Compound  Symmetry  Case  experiment  Functional  Remark  Specific surface energy [J/m2]
bcc Ta(111)  -  d_slab = 16.3 Å  Ta (Im-3m): mean surface energy 2.5 J/m² (at the melting point)  PET-MAD-S 1.6 (machine-learned potential)  -  2.98
NiSi  Pmmn  (100) surface, 9.0 Å film  -  PW91  doubtful: it includes the strain energy of another functional's geometry  1.43
eta2-AlCu(100)  C2/m, No. 12  d_slab = 11.0 Å  -  DFT (PBE)  -  1.48
LaIrGe3  I4mm  (100) surface, 8.9 Å film  -  revPBE  doubtful: it includes the strain energy of another functional's geometry  0.87
L10 NiFe(110)  -  d_slab = 5.2 Å  -  DFT (r2SCAN)  doubtful: it includes the strain energy of another functional's geometry  2.55
orthorhombic MoCo2B4(001)  Immm, No. 71  d_slab = 6.2 Å  -  DFT (PBEsol)  -  2.72
orthorhombic Cu2NiSn(100)  Ama2, No. 40  d_slab = 4.3 Å  -  MACE-MPA-0 (machine-learned potential)  -  0.92
trigonal InGaAlSb3(11-20)  P3m1, No. 156  d_slab = 4.4 Å  -  MACE-MPA-0 (machine-learned potential)  -  0.37
hexagonal SiC(10-10)  P63/mmc, No. 194  d_slab = 7.4 Å  SiC (phase not stated): mean surface energy 2.8 J/m² (ceramic)  DFT-LDA  -  3.61
orthorhombic MnCoB4(110)  Pmm2, No. 25  d_slab = 9.4 Å  -  DFT-LDA  doubtful: it includes the strain energy of another functional's geometry  2.99
α-GeTe  R3m  (11-20) surface, 6.2 Å film  -  RPBE  doubtful: it includes the strain energy of another functional's geometry  0.25
monoclinic GaAlN2(010)  Cm, No. 8  d_slab = 4.7 Å  -  PET-OMAD-S (machine-learned potential)  -  2.15